Simulation summary

[PBE] MnNb3O6 (Immm, #71): formation enthalpy = -2.2 eV atom⁻¹
[r²SCAN+U] Sm2CoMnO6 (P21/c): ρ_calc = 7.46 g/cm3, E_compound − E_competing phases = -55 meV atom⁻¹